Relaxed structures from a DFT study of the step HfCl4 → HfCl3* + Cl* on bare wurtzite ZnO(10-10)

They can include metastable forms, forms that only their symmetry keeps from distorting, and reference structures, such as a clean host or a free molecule. Many lattices were held, and may come from another functional. Learned potentials proposed many of the starting structures, and made any amorphous part.

A slab (4 Cl, 1 Hf, 64 O and 64 Zn atoms), relaxed in r2SCAN+rVV10 with the first 64 atoms held:
133
Lattice="12.9027 0 0 0 10.3924 0 0 0 22" pbc="T T F"
O 1.611 1.972 4.75
O 4.837 1.972 4.75
O 8.062 1.972 4.75
O 11.288 1.972 4.75
O 1.611 7.168 4.75
O 4.837 7.168 4.75
O 8.062 7.168 4.75
O 11.288 7.168 4.75
Zn 1.607 0.163 5.094
Zn 4.833 0.163 5.094
Zn 8.059 0.163 5.094
Zn 11.284 0.163 5.094
Zn 1.607 5.359 5.094
Zn 4.833 5.359 5.094
Zn 8.059 5.359 5.094
Zn 11.284 5.359 5.094
Zn 3.224 2.578 5.565
Zn 6.45 2.578 5.565
Zn 9.675 2.578 5.565
Zn 12.901 2.578 5.565
Zn 3.224 7.774 5.565
Zn 6.45 7.774 5.565
Zn 9.675 7.774 5.565
Zn 12.901 7.774 5.565
O 3.22 4.541 5.714
O 6.446 4.541 5.714
O 9.671 4.541 5.714
O 12.897 4.541 5.714
O 3.22 9.737 5.714
O 6.446 9.737 5.714
O 9.671 9.737 5.714
O 12.897 9.737 5.714
O 0.003 1.941 7.515
O 3.228 1.941 7.515
O 6.454 1.941 7.515
O 9.68 1.941 7.515
O 0.003 7.137 7.515
O 3.228 7.137 7.515
O 6.454 7.137 7.515
O 9.68 7.137 7.515
Zn -0.001 5.179 7.628
Zn 3.225 5.179 7.628
Zn 6.45 5.179 7.628
Zn 9.676 5.179 7.628
Zn -0.001 10.376 7.628
Zn 3.225 10.376 7.628
Zn 6.45 10.376 7.628
Zn 9.676 10.376 7.628
Zn 1.616 2.556 8.425
Zn 4.841 2.556 8.425
Zn 8.067 2.556 8.425
Zn 11.293 2.556 8.425
Zn 1.616 7.752 8.425
Zn 4.841 7.752 8.425
Zn 8.067 7.752 8.425
Zn 11.293 7.752 8.425
O 1.612 4.53 8.508
O 4.838 4.53 8.508
O 8.064 4.53 8.508
O 11.289 4.53 8.508
O 1.612 9.726 8.508
O 4.838 9.726 8.508
O 8.064 9.726 8.508
O 11.289 9.726 8.508
Zn 1.675 0.018 10.316
Zn 11.228 0.021 10.323
O 4.842 1.939 10.327
O 8.09 1.945 10.329
O 1.571 1.974 10.345
O 1.638 7.124 10.286
O 4.86 7.141 10.301
O 11.284 7.154 10.343
O 11.331 1.982 10.353
Zn 1.67 5.153 10.389
Zn 4.845 5.161 10.394
Zn 8.052 5.198 10.389
Zn 11.283 5.17 10.384
O 8.043 7.181 10.354
Zn 4.853 10.352 10.413
Zn 8.057 10.354 10.404
O 12.9 9.653 11.062
Zn 6.463 2.607 11.22
Zn 9.7 2.623 11.242
Zn 0.049 7.673 11.235
Zn 3.245 7.816 11.185
Zn 9.666 7.807 11.227
Zn 3.214 2.56 11.252
Zn 0.01 2.685 11.312
O 3.252 4.515 11.298
O 0.013 4.622 11.297
O 6.46 4.571 11.327
O 9.667 4.587 11.298
Zn 6.405 7.765 11.315
O 6.462 9.736 11.334
O 3.195 9.79 11.335
O 9.708 9.777 11.357
Zn 0.047 0.096 12.696
O 3.218 7.176 12.992
O 3.172 1.912 13.144
O 6.464 1.932 13.127
O 9.726 1.997 13.143
Zn 0.032 5.208 13.245
Zn 3.253 5.222 13.229
Zn 9.662 5.214 13.236
O 0.102 7.236 13.199
O 9.68 7.233 13.18
Zn 9.667 0.054 13.258
O 0.005 1.935 13.257
Zn 6.422 5.207 13.301
O 6.362 7.186 13.251
Zn 3.204 10.348 13.285
Zn 6.427 10.343 13.3
Zn 4.816 2.714 13.737
Zn 8.066 2.78 13.743
Zn 11.336 7.897 13.766
Zn 7.998 7.971 13.799
O 1.634 4.607 14.025
O 11.297 4.663 14.018
O 11.49 9.84 14.05
Zn 1.67 2.751 14.086
Zn 11.275 2.799 14.075
O 4.823 4.528 14.068
O 8.065 4.602 14.067
Zn 1.744 7.731 14.145
Zn 4.696 7.858 14.134
O 1.369 9.801 14.101
O 4.802 9.754 14.069
O 8.108 9.797 14.105
Hf 12.886 0.024 15.405
Cl 3.153 7.499 15.938
Cl 1.658 1.682 16.213
Cl 11.19 1.706 16.168
Cl 12.676 8.593 16.837

A slab (4 Cl, 1 Hf, 64 O and 64 Zn atoms), relaxed in rev-vdW-DF2 with the first 64 atoms held:
133
Lattice="12.9027 0 0 0 10.3924 0 0 0 22" pbc="T T F"
O 1.611 1.972 4.75
O 4.837 1.972 4.75
O 8.062 1.972 4.75
O 11.288 1.972 4.75
O 1.611 7.168 4.75
O 4.837 7.168 4.75
O 8.062 7.168 4.75
O 11.288 7.168 4.75
Zn 1.607 0.163 5.094
Zn 4.833 0.163 5.094
Zn 8.059 0.163 5.094
Zn 11.284 0.163 5.094
Zn 1.607 5.359 5.094
Zn 4.833 5.359 5.094
Zn 8.059 5.359 5.094
Zn 11.284 5.359 5.094
Zn 3.224 2.578 5.565
Zn 6.45 2.578 5.565
Zn 9.675 2.578 5.565
Zn 12.901 2.578 5.565
Zn 3.224 7.774 5.565
Zn 6.45 7.774 5.565
Zn 9.675 7.774 5.565
Zn 12.901 7.774 5.565
O 3.22 4.541 5.714
O 6.446 4.541 5.714
O 9.671 4.541 5.714
O 12.897 4.541 5.714
O 3.22 9.737 5.714
O 6.446 9.737 5.714
O 9.671 9.737 5.714
O 12.897 9.737 5.714
O 0.003 1.941 7.515
O 3.228 1.941 7.515
O 6.454 1.941 7.515
O 9.68 1.941 7.515
O 0.003 7.137 7.515
O 3.228 7.137 7.515
O 6.454 7.137 7.515
O 9.68 7.137 7.515
Zn -0.001 5.179 7.628
Zn 3.225 5.179 7.628
Zn 6.45 5.179 7.628
Zn 9.676 5.179 7.628
Zn -0.001 10.376 7.628
Zn 3.225 10.376 7.628
Zn 6.45 10.376 7.628
Zn 9.676 10.376 7.628
Zn 1.616 2.556 8.425
Zn 4.841 2.556 8.425
Zn 8.067 2.556 8.425
Zn 11.293 2.556 8.425
Zn 1.616 7.752 8.425
Zn 4.841 7.752 8.425
Zn 8.067 7.752 8.425
Zn 11.293 7.752 8.425
O 1.612 4.53 8.508
O 4.838 4.53 8.508
O 8.064 4.53 8.508
O 11.289 4.53 8.508
O 1.612 9.726 8.508
O 4.838 9.726 8.508
O 8.064 9.726 8.508
O 11.289 9.726 8.508
O 4.828 1.931 10.342
O 8.084 1.936 10.343
O 1.632 7.115 10.301
O 4.854 7.139 10.32
Zn 1.671 10.39 10.342
O 1.572 1.964 10.361
O 11.318 1.965 10.366
Zn 1.645 5.134 10.411
Zn 4.843 5.154 10.417
Zn 8.043 5.17 10.414
Zn 11.276 5.154 10.406
O 11.29 7.146 10.357
O 8.037 7.164 10.369
Zn 4.849 10.339 10.435
Zn 8.057 10.341 10.432
Zn 11.231 10.386 10.354
O 12.901 9.648 11.136
Zn 3.235 7.781 11.242
Zn 3.208 2.553 11.303
Zn 6.451 2.571 11.259
Zn 9.691 2.597 11.29
O 3.242 4.516 11.341
Zn 0.052 7.658 11.282
Zn 9.665 7.777 11.261
Zn 12.901 2.642 11.356
O 6.452 4.547 11.374
O 0 4.596 11.354
O 9.663 4.572 11.351
Zn 6.401 7.753 11.357
O 6.459 9.732 11.386
O 3.194 9.768 11.38
O 9.705 9.759 11.412
Zn 0.06 0.064 12.8
O 3.218 7.163 13.066
O 3.156 1.895 13.207
O 6.46 1.911 13.186
O 9.721 1.975 13.208
O 9.68 7.203 13.229
Zn 9.665 0.028 13.334
O 0.001 1.927 13.318
Zn 0.024 5.16 13.323
Zn 3.246 5.196 13.288
Zn 9.67 5.179 13.308
O 0.101 7.203 13.259
O 6.36 7.164 13.306
Zn 3.216 10.323 13.335
Zn 6.421 5.175 13.359
Zn 6.436 10.318 13.373
Zn 4.806 2.688 13.832
Zn 8.058 2.762 13.838
Zn 11.333 7.868 13.847
Zn 8.002 7.935 13.896
O 1.636 4.598 14.137
O 11.293 4.639 14.142
Zn 1.659 2.731 14.198
Zn 11.267 2.762 14.18
O 4.819 4.512 14.161
O 8.065 4.59 14.171
Zn 1.737 7.689 14.245
Zn 4.7 7.839 14.23
O 4.805 9.746 14.174
O 1.376 9.771 14.219
O 8.111 9.769 14.215
O 11.486 9.807 14.174
Hf 12.889 10.367 15.542
Cl 3.157 7.437 16.041
Cl 1.653 1.659 16.334
Cl 11.189 1.673 16.286
Cl 12.709 8.575 17.02

A slab (4 Cl, 1 Hf, 64 O and 64 Zn atoms), relaxed in PBEsol with the first 64 atoms held:
133
Lattice="12.9027 0 0 0 10.3924 0 0 0 22" pbc="T T F"
O 1.611 1.972 4.75
O 4.837 1.972 4.75
O 8.062 1.972 4.75
O 11.288 1.972 4.75
O 1.611 7.168 4.75
O 4.837 7.168 4.75
O 8.062 7.168 4.75
O 11.288 7.168 4.75
Zn 1.607 0.163 5.094
Zn 4.833 0.163 5.094
Zn 8.059 0.163 5.094
Zn 11.284 0.163 5.094
Zn 1.607 5.359 5.094
Zn 4.833 5.359 5.094
Zn 8.059 5.359 5.094
Zn 11.284 5.359 5.094
Zn 3.224 2.578 5.565
Zn 6.45 2.578 5.565
Zn 9.675 2.578 5.565
Zn 12.901 2.578 5.565
Zn 3.224 7.774 5.565
Zn 6.45 7.774 5.565
Zn 9.675 7.774 5.565
Zn 12.901 7.774 5.565
O 3.22 4.541 5.714
O 6.446 4.541 5.714
O 9.671 4.541 5.714
O 12.897 4.541 5.714
O 3.22 9.737 5.714
O 6.446 9.737 5.714
O 9.671 9.737 5.714
O 12.897 9.737 5.714
O 0.003 1.941 7.515
O 3.228 1.941 7.515
O 6.454 1.941 7.515
O 9.68 1.941 7.515
O 0.003 7.137 7.515
O 3.228 7.137 7.515
O 6.454 7.137 7.515
O 9.68 7.137 7.515
Zn -0.001 5.179 7.628
Zn 3.225 5.179 7.628
Zn 6.45 5.179 7.628
Zn 9.676 5.179 7.628
Zn -0.001 10.376 7.628
Zn 3.225 10.376 7.628
Zn 6.45 10.376 7.628
Zn 9.676 10.376 7.628
Zn 1.616 2.556 8.425
Zn 4.841 2.556 8.425
Zn 8.067 2.556 8.425
Zn 11.293 2.556 8.425
Zn 1.616 7.752 8.425
Zn 4.841 7.752 8.425
Zn 8.067 7.752 8.425
Zn 11.293 7.752 8.425
O 1.612 4.53 8.508
O 4.838 4.53 8.508
O 8.064 4.53 8.508
O 11.289 4.53 8.508
O 1.612 9.726 8.508
O 4.838 9.726 8.508
O 8.064 9.726 8.508
O 11.289 9.726 8.508
Zn 1.672 0.009 10.321
Zn 11.229 0.004 10.332
O 4.827 1.931 10.324
O 8.087 1.937 10.326
O 1.568 1.965 10.345
O 1.63 7.114 10.282
O 4.855 7.137 10.3
O 11.29 7.146 10.341
O 11.321 1.966 10.35
Zn 1.646 5.143 10.393
Zn 4.842 5.161 10.398
Zn 8.043 5.178 10.393
Zn 11.277 5.163 10.387
O 8.038 7.164 10.352
Zn 4.849 10.348 10.413
Zn 8.06 10.35 10.41
O 12.9 9.644 11.079
Zn 6.451 2.581 11.207
Zn 9.694 2.612 11.242
Zn 0.052 7.664 11.24
Zn 3.235 7.795 11.186
Zn 9.666 7.786 11.215
Zn 3.205 2.567 11.253
Zn 12.901 2.66 11.312
O 3.242 4.518 11.295
O 6.452 4.546 11.323
O 0.001 4.602 11.31
O 9.664 4.575 11.304
Zn 6.4 7.768 11.308
O 6.46 9.736 11.334
O 3.196 9.77 11.33
O 9.706 9.759 11.364
Zn 0.059 0.088 12.713
O 3.208 7.16 12.992
O 3.164 1.904 13.144
O 6.46 1.915 13.123
O 9.716 1.98 13.145
Zn 3.239 5.208 13.23
Zn 9.677 5.196 13.248
O 0.1 7.21 13.208
O 6.355 7.17 13.243
O 9.689 7.21 13.172
Zn 9.663 0.043 13.269
O 0.001 1.929 13.26
Zn 0.024 5.173 13.269
Zn 6.421 5.191 13.29
Zn 3.219 10.342 13.269
Zn 6.438 10.33 13.306
Zn 4.811 2.719 13.702
Zn 8.056 2.793 13.704
Zn 11.337 7.913 13.729
Zn 8.001 7.954 13.762
O 1.634 4.593 14.045
O 11.294 4.633 14.047
Zn 1.663 2.738 14.105
Zn 11.262 2.768 14.089
O 4.82 4.525 14.063
O 8.065 4.604 14.066
Zn 1.738 7.735 14.147
Zn 4.687 7.858 14.117
O 1.383 9.8 14.113
O 4.808 9.751 14.072
O 8.109 9.77 14.111
O 11.486 9.831 14.079
Hf 12.897 0.026 15.421
Cl 3.154 7.492 15.92
Cl 1.646 1.7 16.219
Cl 11.207 1.706 16.176
Cl 12.747 8.676 16.937
